According to HSE, monoclinic Sr$_{2}$CuO$_{6}$H$_{6}$ (P2$_{1}$/c) has an electronic permittivity of 2.93, a refractive index of 1.71, a birefringence of 0.034, a reflectance below the gap of 0.069 and an electronic polarisability of 13.3 Å³ per formula unit.
According to HSE, Ag2GeSiS4 (Pmn21) has an electronic permittivity of 6.72, a refractive index of 2.59, a birefringence of 0.487, a reflectance below the gap of 0.197 and an electronic polarisability of 27.3 Å³ per formula unit.
According to HSE, tetragonal In$_{2}$Se$_{2}$S (I4$_{1}$md) has an electronic permittivity of 4.78, a refractive index of 2.19, a birefringence of 0.037, a reflectance below the gap of 0.138 and an electronic polarisability of 21.9 Å³ per formula unit.
According to r2SCAN+U and HSE06, tetragonal PdMn$_{2}$Cs$_{4}$F$_{12}$ (I4$_{1}$/amd) has an electronic permittivity of 2.40, an ionic permittivity of 4.03, a refractive index of 1.55, a birefringence of 0.027, a reflectance below the gap of 0.046 and an electronic polarisability of 26.7 Å³ per formula unit.
According to HSE, monoclinic FeLiGe$_{2}$O$_{6}$ (C2/c) has an electronic permittivity of 3.55, a refractive index of 1.88, a birefringence of 0.070, a reflectance below the gap of 0.094 and an electronic polarisability of 12.5 Å³ per formula unit.
According to r²SCAN, triclinic ScKHBP$_{2}$O$_{9}$ (P$\bar{1}$) has an electronic permittivity of 2.64, an ionic permittivity of 4.27, a refractive index of 1.63, a birefringence of 0.032, a reflectance below the gap of 0.057 and an electronic polarisability of 15.2 Å³ per formula unit.
According to r2SCAN+U and HSE06, monoclinic V$_{2}$TiSr$_{3}$O$_{9}$ (C2) has an electronic permittivity of 5.50, an ionic permittivity of 74.8, a refractive index of 2.34, a birefringence of 0.042, a reflectance below the gap of 0.162 and an electronic polarisability of 25.1 Å³ per formula unit.
According to HSE, tetragonal Cs$_{3}$GeF$_{7}$ (P4/mbm) has an electronic permittivity of 2.16, a refractive index of 1.47, a birefringence of 0.007, a reflectance below the gap of 0.036 and an electronic polarisability of 14.5 Å³ per formula unit.
At the HSE level, monoclinic CuPS$_{3}$ (C2/m) shows an electronic permittivity of 5.43, a refractive index of 2.33, a birefringence of 0.278, a reflectance below the gap of 0.160 and an electronic polarisability of 15.3 Å³ per formula unit.
At the HSE level, rhombohedral Bi$_{2}$TeSe$_{2}$ (R3m) shows an electronic permittivity of 17.3, a refractive index of 4.15, a birefringence of 0.932, a reflectance below the gap of 0.374 and an electronic polarisability of 31.2 Å³ per formula unit.
According to r2SCAN and r2SCAN+rVV10, orthorhombic Sn$_{4}$BaTe$_{5}$ (Immm) (remark: has imaginary modes) has an electronic permittivity of 26.3, a refractive index of 5.13, a birefringence of 0.900, a reflectance below the gap of 0.454, an electronic polarisability of 73.0 Å³ per formula unit and a highest polar longitudinal frequency of 169 cm-1.
According to HSE, rhombohedral CsBO$_{2}$ (R$\bar{3}$c) has an electronic permittivity of 2.43, a refractive index of 1.56, a birefringence of 0.088, a reflectance below the gap of 0.048 and an electronic polarisability of 5.83 Å³ per formula unit.
At the HSE level, monoclinic VAlO$_{4}$ (P2/c) shows an electronic permittivity of 5.60, a refractive index of 2.37, a birefringence of 0.271, a reflectance below the gap of 0.165 and an electronic polarisability of 7.89 Å³ per formula unit.
At the r2SCAN+U and HSE06 level, Y2CoCrO6 (P21/c) shows an electronic permittivity of 5.05, an ionic permittivity of 9.98, a refractive index of 2.25, a birefringence of 0.038, a reflectance below the gap of 0.147 and an electronic polarisability of 14.6 Å³ per formula unit.
At the HSE level, Li2PdF6 (P42/mnm) shows an electronic permittivity of 2.64, a refractive index of 1.63, a birefringence of 0.062, a reflectance below the gap of 0.057 and an electronic polarisability of 8.10 Å³ per formula unit.
According to r²SCAN, orthorhombic Li$_{2}$CsBS$_{3}$ (Pnma) has an electronic permittivity of 3.42, an ionic permittivity of 4.21, a refractive index of 1.85, a birefringence of 0.112, a reflectance below the gap of 0.089 and an electronic polarisability of 17.3 Å³ per formula unit.
According to r2SCAN+U and HSE06, tetragonal WInMnO$_{6}$ (P4$_{2}$nm) (remark: has imaginary modes) has an electronic permittivity of 5.27, a refractive index of 2.30, a birefringence of 0.207, a reflectance below the gap of 0.155, an electronic polarisability of 14.6 Å³ per formula unit and a highest polar longitudinal frequency of 849 cm-1.
At the HSE level, monoclinic BiAgSrSe$_{3}$ (P2$_{1}$/m) shows an electronic permittivity of 8.61, a refractive index of 2.93, a birefringence of 0.383, a reflectance below the gap of 0.242 and an electronic polarisability of 27.7 Å³ per formula unit.
According to r²SCAN, monoclinic AlAgSi$_{2}$O$_{6}$ (C2/c) has an electronic permittivity of 2.73, an ionic permittivity of 3.53, a refractive index of 1.65, a birefringence of 0.046, a reflectance below the gap of 0.061 and an electronic polarisability of 11.4 Å³ per formula unit.
According to HSE, rhombohedral RhHgF$_{6}$ (R$\bar{3}$) has an electronic permittivity of 3.04, a refractive index of 1.74, a birefringence of 0.055, a reflectance below the gap of 0.073 and an electronic polarisability of 10.8 Å³ per formula unit.
According to r2SCAN and HSE06, monoclinic TlCuSeO$_{5}$H (P2$_{1}$/m) has an electronic permittivity of 3.45, an ionic permittivity of 12.6, a refractive index of 1.86, a birefringence of 0.082, a reflectance below the gap of 0.090 and an electronic polarisability of 13.3 Å³ per formula unit.
At the HSE level, CsEuCl3 (Pm-3m) shows an electronic permittivity of 2.66, a refractive index of 1.63, a birefringence of 0.000, a reflectance below the gap of 0.057 and an electronic polarisability of 14.8 Å³ per formula unit.
According to r2SCAN and r2SCAN+rVV10, C12H20 (P-1) has an electronic permittivity of 2.73, an ionic permittivity of 0.05, a refractive index of 1.65, a birefringence of 0.148, a reflectance below the gap of 0.061 and an electronic polarisability of 20.0 Å³ per formula unit.
At the r²SCAN level, trigonal Na$_{2}$Ba$_{6}$Nb$_{2}$O$_{17}$P$_{2}$ (P$\bar{3}$m1) (remark: has imaginary modes) shows an electronic permittivity of 3.55, a refractive index of 1.88, a birefringence of 0.022, a reflectance below the gap of 0.094, an electronic polarisability of 46.9 Å³ per formula unit and a highest polar longitudinal frequency of 1139 cm-1.